DFT results

Rb2SiH6 (Fm-3m, #225), (111) in-plane biaxial strain of -3%, no out-of-plane cell relaxation by vdW-DF2 → effective mass of electrons 0.43 m_e
BaTiO3 (Amm2) by r2SCAN meta-GGA → effective mass of electrons 0.83 m_e [measured: BaTiO3 (P4mm): electron mass 6.5 m_e]
CaSnTeO6 (P312, #149), ε = +3% along [1-100], all other strain components zero by HSE06 hybrid DFT → effective mass of electrons 0.40 m_e
SrB2S4 (R-3, #148) by DFT (PBEsol) → effective mass of electrons 1.20 m_e
K2LaYO4 (P2/m, #10) by DFT (PBEsol) (remark: doubtful) → effective mass of electrons 0.75 m_e
RbHgTlCl6 (P312, #149), in the unit cell of CsHgTlCl6 by DFT (PBEsol) → effective mass of electrons 0.81 m_e
Mg4Zn3O7 (R-3m, #166), at 4 GPa by LAK → effective mass of electrons 0.38 m_e
LaTlS2 (R-3m, #166) by DFT-LDA → effective mass of electrons 1.56 m_e
LaYO3 (lanthanum yttrium oxide) (P2/c, #13) by r2SCAN meta-GGA → effective mass of electrons 1.67 m_e
SrIn2O4 (strontium indate) (Ama2, #40) by r2SCAN meta-GGA → effective mass of electrons 0.33 m_e
Al3BAs4 (R3m, #160) by rMGGAC → effective mass of electrons 0.16 m_e
LiLa2AgO2Se2 (P-4m2, #115) by r2SCAN meta-GGA → effective mass of electrons 0.33 m_e
PbCd4Se5 (Imm2, #44) by r2SCAN meta-GGA → effective mass of electrons 0.65 m_e
ordered Mg0.1Zn0.3Cd0.6S0.2Te0.8 (P1, #1) by DFT (PBEsol) → effective mass of electrons 0.08 m_e
C14H14Cl2HgN2O (P-1) by r2SCAN+D3(BJ) (remark: doubtful) → effective mass of electrons 3.58 m_e
Ge6H14O5 (C2, #5), at 3 GPa by optB88-vdW → effective mass of electrons 0.80 m_e
CdI2-type hafnium disulfide, +1% uniaxial strain parallel to [0001] by HSE06+D3 → effective mass of electrons 0.58 m_e
Rb3CoH6 (Fm-3m, #225) by LAK → effective mass of electrons 0.77 m_e
CSe2 (carbon diselenide) (P4_2/mnm, #136), at 3 GPa by r2SCAN meta-GGA (remark: doubtful) → effective mass of electrons 0.69 m_e
ordered In0.2Al0.8P0.8Sb0.2 (R3m, #160) by HSE06 hybrid DFT → effective mass of electrons 0.34 m_e
BaFeSO6 (P312) by r2SCAN meta-GGA (remark: doubtful) → effective mass of electrons 3.30 m_e
orthorhombic iron disilicide, biaxially strained by -1.5% in the (100) plane by r2SCAN meta-GGA (remark: doubtful) → effective mass of electrons 7.55 m_e
C4H12F4O2Se2Sn2 (P-1), +2.4% uniaxial strain along [100] by HSE06+D3 (remark: doubtful: the cell may not be fully relaxed) → effective mass of electrons 1.28 m_e
Li4Nb4SO7 (Cm, #8) by r2SCAN meta-GGA → effective mass of electrons 2.21 m_e
SnSeO5 (C2/c, #15), at 6 GPa by BEEF-vdW → effective mass of electrons 0.46 m_e
C18H10Cl2O2S2 (P-1, #2), -1.5% uniaxial strain parallel to [100] by r2SCAN+D3(BJ) (remark: doubtful: the cell isn't fully relaxed) → effective mass of electrons 6.29 m_e
Mg2Y2O5 (P6_3/mmc, #194) by vdW-DF2 (remark: doubtful) → effective mass of electrons 0.43 m_e
NaVN2 (Fd-3m, #227) by SG4 → effective mass of electrons 0.21 m_e
wurtzite-stannite Cu2HgSiS4 by DFT (PBEsol) → effective mass of electrons 0.15 m_e
KAgPbSe2 (P2/c, #13) by BEEF-vdW → effective mass of electrons 0.59 m_e
Zn5In2S8 (I-4m2, #119) by HSE06 hybrid DFT → effective mass of electrons 0.20 m_e
β-oxygen, biaxially strained by +1% in the (0001) plane by r2SCAN+D3(BJ) → effective mass of electrons 2.88 m_e